Task: estimate the HSE result for BrGdNi [P3̄m1, #164].
Answer: theoretical band gap 0.00 eV

Task: estimate the r²SCAN result for Ca₂Ir₄MnP₃ [P4̄m2, #115].
Answer: magnitude of the Mn quadrupole coupling constant 10.6 MHz and highest NQR transition frequency for Mn 3.17 MHz

Task: estimate the r²SCAN result for O₄₁Sr₇Te₁₂V₄ [P1̄, #2].
Answer: shear modulus μ 23.4 GPa, elastic modulus (E) 58.8 GPa, Poisson ratio (ν) 0.26, ρ 4.88 g cm⁻³, K 38.3 GPa and universal anisotropy index A^U 1.2

Q: What does r²SCAN shifted to the HSE06 gap give for NaO₈SbV₂ [C2/m, #12]?
A: The long-wavelength refractive index is 1.91, the ion-clamped dielectric constant is 3.63, the n(589 nm) is 1.95, the long-wavelength birefringence is 0.120, the refractive-index anisotropy at 589 nm is 0.127 and the Abbe number V_d is 27.

Q: What does r²SCAN+rVV10 give for Cl₅K₃Zn [I4/mcm, #140]?
A: The conduction-band effective mass is 0.48 mₑ.

Q: What does r²SCAN+rVV10 give for C18H33N3O5 [P1]?
A: The 24 component of the elastic stiffness tensor in Voigt notation is 0.3 GPa, the 25 component of the elastic stiffness tensor in Voigt notation is -1.2 GPa, the 26 component of the elastic stiffness tensor in Voigt notation is 0.3 GPa, the 34 component of the elastic stiffness tensor in Voigt notation is 1.1 GPa, the 35 component of the elastic stiffness tensor in Voigt notation is -2.0 GPa and the 36 component of the elastic stiffness tensor in Voigt notation is -1.4 GPa.

Task: estimate the r²SCAN result for Pu2Hf2O5S2 [I4/mmm].
Answer: magnetization 0.62 T and spin polarisation P(E_F) 100 %

Task: estimate the HSE result for Cs2RbCa2Cl7 [I4/mmm].
Answer: theoretical band gap 6.49 eV

Task: estimate the r²SCAN result for IrPd₂Te₂ [Ibam, #72].
Answer: Drude plasma frequency 3.47 eV, r.m.s. Fermi speed 5.45 ×10⁵ m/s, ρλ 23.6 ×10⁻¹⁶ Ω m², minimum unscreened plasma frequency 3.21 eV, highest plasma frequency ω_p in any direction 3.62 eV and ρ × λ (best axis) 20.6 ×10⁻¹⁶ Ω m²

Task: estimate the r²SCAN+rVV10 result for La5Se5S [C2/m].
Answer: CIE 1976 lightness 44, CIELAB red-green coordinate a* -11, CIELAB b* (+ yellow, − blue) -3 and chroma in the CIE L*a*b* colour space 11

Q: What does r²SCAN+rVV10 give for BiGa₂Sr [P2₁/m, #11]?
A: The density of states at the Fermi level with spin-orbit coupling is 0.41 per eV per atom.

Task: estimate the r²SCAN result for Y2PtAg [Fm-3m].
Answer: average volume of yttrium atoms by Bader partitioning 15.5 Å³, average volume of platinum atoms by Bader partitioning 32.0 Å³ and average volume of silver atoms by Bader partitioning 25.7 Å³

Task: estimate the r²SCAN+rVV10 result for CaIn₄S₈Sn [R3m, #160].
Answer: ρλ along the worst axis 91.8 ×10⁻¹⁶ Ω m²

Task: estimate the r²SCAN+U result for O₆PdWYb₂ [C2/m, #12].
Answer: net magnetic moment μ 0.20 μ_B/atom

Task: estimate the r²SCAN result for NaO₈Pd₆Y [Pm3̄, #200].
Answer: Y 4d orbital occupancy per atom 1.2, Y 4d-band center vs. E_F (occupied states) -4.85 eV, Pd 4d orbital occupancy per atom 8.6, Pd 4d-band center vs. E_F (occupied states) -3.10 eV, O 2p orbital occupancy per atom 4.9 and O 2p-band center vs. E_F (occupied states) -4.94 eV

Task: estimate the HSE result for C₂FeO₆Tl₂ [C2/m, #12].
Answer: theoretical smallest valence-to-conduction band separation at the same k-point 3.08 eV and theoretical E_g (with SOC) 2.78 eV

Q: What does r²SCAN give for As₄Cu₃La₃ [I4̄3d, #220]?
A: The average net Bader charge per La atom is 1.59 e, the average net Bader charge per Cu atom is -0.13 e and the average net Bader charge per As atom is -1.09 e.

Task: estimate the r²SCAN result for Ca3Pd4Si4 [Immm].
Answer: PDOS(E_F) of calcium 3d orbitals per eV per atom of Ca 0.29, PDOS(E_F) of palladium 4d orbitals per eV per atom of Pd 0.23 and PDOS(E_F) of silicon 3p orbitals per eV per atom of Si 0.50

Q: What does HSE give for AlVSbO6 [P42nm]?
A: The theoretical band gap is 3.11 eV.

Task: estimate the r²SCAN+U result for CoK₂NpO₆ [I4/mmm, #139].
Answer: Co–O nearest-neighbor distance 1.78 angstrom, Np–O nearest-neighbor distance 1.85 angstrom and K–O nearest-neighbor distance 2.84 angstrom

Q: What does r²SCAN give for Ag₂NiZn₅ [I4/mmm, #139]?
A: The shear modulus μ is 33.7 GPa, the elastic modulus (E) is 92.2 GPa, the Poisson ratio (ν) is 0.37, the ρ is 8.86 g cm⁻³, the K is 117 GPa and the universal anisotropy index A^U is 5.0.

Q: What does r²SCAN give for SrMg2Al [Cmcm]?
A: The average volume per atom is 27.5 Å^3/atom.

Q: What does r²SCAN give for AgBa₂Pt₄Sb₃ [P4̄m2, #115]?
A: The ρλ along the worst axis is 33.2 ×10⁻¹⁶ Ω m².

Task: estimate the HSE result for Ca₂MoO₆Zn [P2₁/c, #14].
Answer: theoretical smallest valence-to-conduction band separation at the same k-point 3.78 eV and theoretical E_g (with SOC) 3.75 eV

Task: estimate the r²SCAN+U result for Ba₄Bi₃FeO₁₂ [Im3̄m, #229].
Answer: Ba 5p orbital occupancy per atom 5.9, Ba 5p-band center vs. E_F (occupied states) -12.10 eV, Bi 6s orbital occupancy per atom 1.2, Bi 6s-band center vs. E_F (occupied states) -9.09 eV, Bi 6p orbital occupancy per atom 1.1 and Bi 6p-band center vs. E_F (occupied states) -5.22 eV

Task: estimate the r²SCAN result for Ir₅Mg₂Si₂Sn [P4/mbm, #127].
Answer: Re ε_r at 633 nm wavelength -3.8 and ε″(633 nm) 14

Q: What does r²SCAN give for Cu₄Ge₄Hf₃ [Immm, #71]?
A: The Cu–Ge nearest-neighbor distance is 2.37 angstrom and the Hf–Ge nearest-neighbor distance is 2.77 angstrom.

Q: What does r²SCAN+U give for LaMn₅O₁₅Sr₄ [P1̄, #2]?
A: The Mn–O nearest-neighbor distance is 1.88 angstrom, the La–O nearest-neighbor distance is 2.64 angstrom and the Sr–O nearest-neighbor distance is 2.67 angstrom.

Q: What does r²SCAN+U+rVV10 give for CaCl₈Mn₂Rb [P3̄, #147]?
A: The average volume per atom is 27.5 Å^3/atom.

Task: estimate the r²SCAN shifted to the HSE06 gap result for Ba₃HfO₁₅Ta₄ [Pc, #7].
Answer: photon energy at which the direct absorption coefficient reaches 1 μm⁻¹ 4.73 eV, theoretical absorption threshold measured from the band-gap energy 0.86 eV, photon energy at which the direct absorption coefficient reaches 10 μm⁻¹ 5.09 eV, direct-transition absorption coefficient α(589 nm) 0.00 per μm and ideal solar cell efficiency for a 0.5 μm thick absorber with direct absorption only 0.0 %

Task: estimate the r²SCAN result for NiPPd₅ [P4/mmm, #123].
Answer: ρλ along the worst axis 20.5 ×10⁻¹⁶ Ω m²

Q: What does r²SCAN give for Pt₅Sb₂ [Cmcm, #63]?
A: The Pt–Sb nearest-neighbor distance is 2.63 angstrom.